{"compound": "RhGaMnO₆", "space_group": "P4₂nm", "method": "HSE", "theoretical bandgap [eV]": 0.73}